Crystal & Space group & System & Functional & r_min(Ge–S), charge state q = +4 [Å] & Displacement of Ge from the lattice site in charge state +4 [Å] & r_min(Ge–S), charge state q = +2 [Å] & Displacement of Ge from the lattice site in charge state +2 [Å] & r_min(Ge–S), charge state q = 0 [Å] & Displacement of Ge from the lattice site in charge state 0 [Å] \\
\hline
stibnite antimony sulfide & Pnma & substitutional Ge impurity at the S site, on the 4c site with 3 Sb neighbours at a mean 2.75 Å & HSE & 2.35 & 1.76 & 2.28 & 1.92 & 2.41 & 0.61 \\